Calculations on the Si(NH₂)(OH)₂-N(SiH₃)₂ + HF reaction in water (Si–N bond breaking, silicon nitride cluster model) (3 extra explicit H2O, [etchant] = 1 M, associative pathway) with ωB97M-V/C-PCM//B3LYP-D4 (remark: this method missed its lab check; the change with temperature is unreliable; probably overstates the barrier, as another protonated group would leave first; a lower path may exist; ωB97M-V's Si-N barriers are far below those from measured etch rates) yield a log10 of the Eyring rate per bond in s⁻¹ (80 °C, 1 mol/L of etchant) of 1.7.